With r²SCAN+D3(BJ), we obtain for P substituting for S (site 1 of 7) in Mo2V2S7Se (space group P1) (1 in 14) a lattice constant a of 3.205 Å, a lattice constant b of 5.567 Å, a lattice constant c of 12.43 Å, a mean distance from the doped site to its 3 nearest neighbours of 2.295 Å and a change in volume per atom of 0.700 %.
With r²SCAN, we obtain for Fe substituting for Ru (site 3 of 3) in Ru5NiAl6 (space group P4/mmm) (1 in 20) a lattice constant a of 2.981 Å, a lattice constant c of 17.61 Å, a mean distance from the doped site to its 14 nearest neighbours of 2.755 Å and a change in volume per atom of 0.004 %.
Calculations on a Mn atom occupying a Mo lattice site (Mn_Mo) in beta-MoGe2 (substitution level 1/9) with r²SCAN yield a lattice constant a of 3.318 Å, a lattice constant c of 8.208 Å, a mean distance from the doped site to its 10 nearest neighbours of 2.712 Å and a change in volume per atom of 0.150 %.
With r²SCAN, we obtain for a Pd atom occupying a Ni lattice site (Pd_Ni) (next to 6 Ni and 6 Pt) in NiPt (space group #26) (substitution level 1/12) a lattice constant a of 3.763 Å, a lattice constant b of 8.015 Å, a lattice constant c of 5.339 Å, a mean distance from the doped site to its 12 nearest neighbours of 2.677 Å and a change in volume per atom of 1.618 %.
Calculations on NbMoS2Se2 (space group Imm2) with r²SCAN+D3(BJ) yield a lattice constant a of 3.316 Å, a lattice constant b of 25.22 Å and a lattice constant c of 5.744 Å.
With HSE06, we obtain for a Te atom occupying a Se lattice site (Te_Se) (next to 2 Ba, 1 Ca and 3 Sr) in BaSr2CaSe4 (space group #10) (substitution level 1/16) a lattice constant a of 7.736 Å, a lattice constant b of 4.473 Å, a lattice constant c of 7.743 Å, a mean distance from the doped site to its 6 nearest neighbours of 3.254 Å and a change in volume per atom of 1.354 %.
Calculations on a Ta atom occupying a Cu lattice site (Ta_Cu) in B2 PdCu (substitution level 1/16) with r²SCAN yield a lattice constant a of 2.993 Å, a mean distance from the doped site to its 8 nearest neighbours of 2.598 Å and a change in volume per atom of 1.304 %.
With r²SCAN, we obtain for a Mo atom occupying a vanadium lattice site (Mo_V) in rutile VO2 (space group #136) (substitution level 1/8) a lattice constant a of 4.574 Å, a lattice constant c of 2.869 Å, a mean distance from the doped site to its 6 nearest neighbours of 1.926 Å and a change in volume per atom of 2.882 %.
Calculations on a Sb atom occupying a Se lattice site (Sb_Se) in AgGaSSe (space group #24) (10% Sb doping) with r²SCAN yield a lattice constant a of 5.764 Å, a lattice constant b of 6.007 Å, a lattice constant c of 10.77 Å, a mean distance from the doped site to its 4 nearest neighbours of 2.671 Å and a change in volume per atom of 0.946 %.
With r²SCAN, we obtain for InAl3As3Sb (space group Pm) a lattice constant a of 5.899 Å, a lattice constant b of 4.173 Å and a lattice constant c of 8.343 Å.
Calculations on Pd2AgSn4 (space group #166) with r²SCAN yield a lattice constant a of 4.390 Å and a lattice constant c of 27.78 Å.
With r²SCAN, we obtain for Zr2Ge (space group #189) a lattice constant a of 7.447 Å, a lattice constant c of 3.810 Å, a density of 6.943 g/cm³, a mean distance to the nearest neighbour of 2.812 Å and a mean distance from Zr to its 11 nearest neighbours of 3.085 Å.
With r²SCAN, we obtain for a Ge atom occupying an As lattice site (Ge_As) (8-fold site) in CaRh4As3 (space group #123) (substitution level 1/12) a lattice constant a of 4.090 Å, a lattice constant c of 8.099 Å, a mean distance from the doped site to its 8 nearest neighbours of 2.517 Å and a change in volume per atom of 0.007 %.
With r²SCAN+D3(BJ), we obtain for Cl substituting for S in SnGeSSe3 (space group P21/m) (1 in 4) a lattice constant a of 6.208 Å, a lattice constant b of 3.689 Å, a lattice constant c of 12.73 Å, a mean distance from the doped site to its 3 nearest neighbours of 2.795 Å and a change in volume per atom of 1.686 %.
With r²SCAN, we obtain for an O atom occupying a N lattice site (O_N) in GaAlNSb (space group #9) (substitution level 1/8) a lattice constant a of 7.464 Å, a lattice constant b of 7.463 Å, a lattice constant c of 6.282 Å, a mean distance from the doped site to its 4 nearest neighbours of 2.159 Å and a change in volume per atom of 0.957 %.
With r²SCAN, we obtain for Fe substituting for Co in Ta2CrCo3 (space group R-3m) (1 in 12) a lattice constant a of 4.812 Å, a lattice constant c of 11.35 Å, a mean distance from the doped site to its 6 nearest neighbours of 2.378 Å and a change in volume per atom of 0.038 %.